1. tetragonal HfVGe in P4/nmm, (100) face, HfVGe-terminated, with HfVGe beneath: DFT-r2SCAN outer atoms move out from slab middle (Hf) -0.12 Å, outer atoms move out from slab middle (V) 0.00 Å, outer atoms move out from slab middle (Ge) 0.14 Å
2. m-ZrO2, point defect Bi(Zr), in the growth that favours it most: r2SCAN with HSE06 band edges (remark: further charges may be stable) formation energy with Fermi level at valence band top (charge +1) -0.57 eV, formation energy with Fermi level at valence band top (charge 0) 1.44 eV, formation energy with Fermi level at valence band top (charge -1) 3.38 eV
3. tetragonal ZrS in I41md, (001) face, Zr-terminated, with S beneath, from the bulk band edges: DFT-HSE06 electron affinity 4.29 eV
4. monoclinic Li2O2 in C2/m, (20-1) face, Li-terminated, with O beneath: DFT-r2SCAN outer atoms move out from slab middle (Li) -0.22 Å
5. brannerite-type ZnV2O6 in C2/m, point defect Al(Zn): r2SCAN with HSE06 band edges (remark: further charges may be stable) unpaired electrons (charge +1) 0.00, unpaired electrons (charge 0) 1
6. tetragonal Mg2CdZnO4 in I-42m, point defect V(Zn): DD-RSH-CAM transition level above valence band (-1/-2) 3.42 eV, transition level below conduction band (-1/-2) 1.14 eV
7. cubic ZnMn2Te4 in Fd-3m, (111) face, Mn-terminated, with Zn beneath and, on the other side, Zn-terminated, with 3 Te beneath: r2SCAN+rVV10 mean surface energy 0.59 J/m², mean tensile surface stress averaged over directions -0.3 N/m
8. tetragonal SrAg2Sn2 in I4/mmm, (001) face, terminated by a half-occupied layer of Sr, with Sn beneath: DFT-r2SCAN outer atoms move out from slab middle (Sr) -0.56 Å